Computed values

RbSiAsS₄ (P2₁/m) / r2SCAN+rVV10 / Si–S nearest-neighbor distance 2.04 angstrom / As–S nearest-neighbor distance 2.30 angstrom / Rb–S nearest-neighbor distance 3.29 angstrom
Pb₂TeO₅ (C2/c) / r²SCAN / Te–O nearest-neighbor distance 1.90 angstrom / Pb–O nearest-neighbor distance 2.38 angstrom
VBr₄F₆ (P2₁/c) / r2SCAN+rVV10 / Vzz at the V nucleus -3.20 ×10²¹ V/m² / V-site field-gradient asymmetry parameter 0.41 / size of the V NMR quadrupolar coupling CQ 4.02 MHz / highest nuclear quadrupole resonance frequency of vanadium 0.847 MHz
ScZr₅ (Amm2) / r²SCAN / electron population outside the atomic regions per formula unit 0.04
KHgRuBr6 (P312) / r2SCAN+rVV10 / electron effective mass in the ab plane 2.4 m₀ / c-axis electron effective mass 7.9 m₀
Rb₃AsCl₆ (P2₁/c) / r2SCAN+rVV10 / hole mass along the b-axis 3.7 m₀ / effective hole mass along the ab-plane normal 3.7 m₀ / hole effective mass along a 4.7 m₀
Nb₄BTe₅ (C2/m) / r²SCAN / unscreened Drude ħω_p 2.19 eV / lowest bare plasma energy over all polarisations 0.98 eV / energy of the lowest-lying plasmon 19.01 eV / solar absorptivity of the opaque material 53 % / visible light transmittance of a 10 nm film 31 % / spectral width of the indefinite-permittivity range 0.00 eV
BaRh₂Sb (R-3m) / r2SCAN+rVV10 / Vzz at the Ba nucleus -18.3 ×10²¹ V/m² / Ba-site field-gradient asymmetry parameter 0.00 / size of the Ba NMR quadrupolar coupling CQ 105 MHz / highest nuclear quadrupole resonance frequency of barium 52.3 MHz / Vzz at the Rh nucleus 5.42 ×10²¹ V/m² / Rh-site field-gradient asymmetry parameter 0.00
Mg₂FeTeO₆ (P1) / r2SCAN+U / average electron effective mass 0.45 m₀
YHfCu4 (P4/mmm) / r²SCAN (remark: metallic, and in good metals electrons carry most of the heat) / electronic thermal conductivity from the Wiedemann–Franz law at 300 K 32 W m-1 K-1 / B/G ratio 2.66 / longitudinal acoustic velocity 4.36 km/s / sound velocity vT (shear mode) 2.18 km/s / average sound velocity 2.45 km/s / TD 289 K / theoretical minimum κL 0.76 W m-1 K-1
NiIr2 (C2/m) / r²SCAN / C44 140 GPa / C55 116 GPa / C66 115 GPa / C15 -45.1 GPa / C25 -14.1 GPa / C35 9.5 GPa
SbOSe (C2) / HSE06 / calculated band gap 1.48 eV
yttrium orthoborate (R-3c) / r²SCAN / B–O nearest-neighbor distance 1.38 angstrom / Y–O nearest-neighbor distance 2.28 angstrom
NH4I (P4/nmm) / r2SCAN+rVV10 / ΔHf -0.50 eV/atom [experiment: NH4I (Fm-3m): formation enthalpy -201.4 kJ/mol (298 K)]
Ta₅Ga₂Al (I4/mcm) / r²SCAN / nearest-neighbour Al–Al distance 2.55 angstrom / nearest-neighbour Ta–Ta distance 2.55 angstrom / Ta–Ga nearest-neighbor distance 2.70 angstrom
SrVF₄ (C2/c) / r2SCAN+U / ΔHf -3.57 eV/atom